| compound | symmetry | system | method | result |
|---|---|---|---|---|
| Au2KRbSeS | Amm2 | -1% biaxial strain in the (001) plane | DFT-PBEsol | minimum optical phonon frequency ω_min at the Γ point (imaginary modes negative) 26.32 cm-1; mean high-frequency relative permittivity 4.936; long-wavelength refractive index n∞ averaged over polarisation directions 2.222 |
| AlGaCu2Te4 | I-42m | - | DFT-PBEsol | minimum optical phonon frequency ω_min at the Γ point (imaginary modes negative) 54.33 cm-1; mean phonon thermal conductivity κph at a temperature of 300 K 12.93 W m⁻¹ K⁻¹; phonon thermal conductivity κph in the plane normal to c at room temperature 13.54 W m⁻¹ K⁻¹; κL,c(300 K) 11.72 W m⁻¹ K⁻¹; average κL at room temperature (isotopically pure) 13.30 W m⁻¹ K⁻¹ |
| AlZr2Sc | I-4m2 | - | DFT-r2SCAN | minimum optical phonon frequency ω_min at the Γ point (imaginary modes negative) 117.1 cm-1; phonon resistivity ρph perpendicular to c at room temperature 82.25 μΩ cm; phonon-limited electrical resistivity ρc at room temperature 64.17 μΩ cm; λ 0.355; conduction-electron mean free path at room temperature 4.262 nm |
| Pb2SeTe | P4/nmm | +2.4% biaxial strain in the (001) plane, other dimensions held | SOGGA | minimum optical phonon frequency ω_min at the Γ point (imaginary modes negative) -44.72 cm-1 |
| Cd3MgS4 | P3m1 | +3% uniaxial strain along [0001], other dimensions held | DFT-r2SCAN | minimum optical phonon frequency ω_min at the Γ point (imaginary modes negative) 37.13 cm-1; mean high-frequency relative permittivity 4.948; long-wavelength refractive index n∞ averaged over polarisation directions 2.224 |
| Pt3Cd2Cu | P-3m1 | - | MACE-MPA-0 (machine-learned potential) | minimum optical phonon frequency ω_min at the Γ point (imaginary modes negative) 35.01 cm-1 |
| SnMg4Se2Te3 | R3m | +1% biaxial strain in the (0001) plane | DFT-PBEsol | minimum optical phonon frequency ω_min at the Γ point (imaginary modes negative) 46.02 cm-1 |
| SnIrSe4 | C2/m | +0.8% biaxial strain in the (100) plane | r2SCAN+D3(BJ) | minimum optical phonon frequency ω_min at the Γ point (imaginary modes negative) 65.34 cm-1 |
| zirconium trisulfide | P21/m | +1% uniaxial strain along [100] | HSE06+D3 | minimum optical phonon frequency ω_min at the Γ point (imaginary modes negative) 77.51 cm-1 |
| Tl2LaRbBr6 | R3 | - | MACE-MPA-0 (machine-learned potential) | minimum optical phonon frequency ω_min at the Γ point (imaginary modes negative) 26.86 cm-1 |
| LiNO3 | R-3c | - | PBEsol+U | minimum optical phonon frequency ω_min at the Γ point (imaginary modes negative) 128.8 cm-1 |
| In2Al2PAsSb2 | Cm | - | DFT-PBEsol | minimum optical phonon frequency ω_min at the Γ point (imaginary modes negative) 34.36 cm-1 |
| Zn4CaS5 | I-4m2 | - | DFT-PBEsol | minimum optical phonon frequency ω_min at the Γ point (imaginary modes negative) 28.61 cm-1; mean high-frequency relative permittivity 5.670; long-wavelength refractive index n∞ averaged over polarisation directions 2.381; optical anisotropy Δn (ne − no) -0.013 |
| titanium triselenide | Cmcm | - | r2SCAN+D3(BJ) | minimum optical phonon frequency ω_min at the Γ point (imaginary modes negative) 38.00 cm-1 |
| CsAuZrF6 | C2 | on the lattice of CsInZrF6 | DFT-r2SCAN | minimum optical phonon frequency ω_min at the Γ point (imaginary modes negative) -144.1 cm-1; long-wavelength refractive index n∞ averaged over polarisation directions 1.457 |
| Pb2Ag2S3 | C2/m | on the lattice of Na2Pb2S3 | PET-OMAD-S (machine-learned potential) | minimum optical phonon frequency ω_min at the Γ point (imaginary modes negative) -88.66 cm-1 |
| Bi2MgSrRb2 | P-4m2 | on the lattice of Cs2SrMgBi2 | MACE-MPA-0 (machine-learned potential) | minimum optical phonon frequency ω_min at the Γ point (imaginary modes negative) 41.79 cm-1 |
| AuBaO2 | P63/mmc | +1.12% shear strain between [0001] and [11-20] | DFT-r2SCAN | minimum optical phonon frequency ω_min at the Γ point (imaginary modes negative) 25.06 cm-1 |
| α-iron disilicide | - | - | DFT-PBEsol | minimum optical phonon frequency ω_min at the Γ point (imaginary modes negative) 229.0 cm-1 |
| SnSSe | P21/m | - | rVV10 | minimum optical phonon frequency ω_min at the Γ point (imaginary modes negative) 60.79 cm-1 |
| PdS2Cl6 | P-1 | at 4 GPa | rVV10 | minimum optical phonon frequency ω_min at the Γ point (imaginary modes negative) 67.70 cm-1 |
| BiSb3STe5 | Pm | - | SevenNet-0+D3(BJ) (machine-learned potential) | minimum optical phonon frequency ω_min at the Γ point (imaginary modes negative) 33.17 cm-1 |
| AlGaB2P4 | Amm2 | - | DFT-r2SCAN | minimum optical phonon frequency ω_min at the Γ point (imaginary modes negative) 113.8 cm-1; mean phonon thermal conductivity κph at a temperature of 300 K 64.67 W m⁻¹ K⁻¹; average κL at room temperature (isotopically pure) 68.41 W m⁻¹ K⁻¹ |
| cubic Cs2NaAlF6 | Fm-3m | -1% biaxial strain in the (001) plane | DFT-r2SCAN | minimum optical phonon frequency ω_min at the Γ point (imaginary modes negative) 86.54 cm-1 |
| Cr3Bi2 | R-3m | - | DFT-PBEsol | minimum optical phonon frequency ω_min at the Γ point (imaginary modes negative) 71.94 cm-1 |
| CdAg2GeSe2Te2 | Fmm2 | - | MACE-MPA-0 (machine-learned potential) | minimum optical phonon frequency ω_min at the Γ point (imaginary modes negative) 30.22 cm-1 |
| CdNa2STe | P3m1 | +3.38% shear strain between [1-100] and [0001] | MACE-MPA-0 (machine-learned potential) | minimum optical phonon frequency ω_min at the Γ point (imaginary modes negative) 65.27 cm-1 |
| In2AgAsTe2 | I-4m2 | - | DFT-r2SCAN | minimum optical phonon frequency ω_min at the Γ point (imaginary modes negative) 29.38 cm-1; mean phonon thermal conductivity κph at a temperature of 300 K 2.650 W m⁻¹ K⁻¹; phonon thermal conductivity κph in the plane normal to c at room temperature 3.042 W m⁻¹ K⁻¹; average κL at room temperature (isotopically pure) 2.660 W m⁻¹ K⁻¹ |
| VNb2TaC4 | P3m1 | on the lattice of TaNb2SiC4 | PET-OMat-S (machine-learned potential) | minimum optical phonon frequency ω_min at the Γ point (imaginary modes negative) 57.05 cm-1 |
| AlNiCo2 | P4/mmm | at 3 GPa | MACE-MPA-0 (machine-learned potential) | minimum optical phonon frequency ω_min at the Γ point (imaginary modes negative) 146.0 cm-1 |
| Cu2AgRu | Pmm2 | - | DFT-PBEsol | minimum optical phonon frequency ω_min at the Γ point (imaginary modes negative) 70.00 cm-1; λ 0.333; conduction-electron mean free path at room temperature 9.139 nm |
| In4Al2AsBi5 | P3m1 | on the lattice of In4Al2AsSb5 | DFT-PBEsol | minimum optical phonon frequency ω_min at the Γ point (imaginary modes negative) 11.19 cm-1 |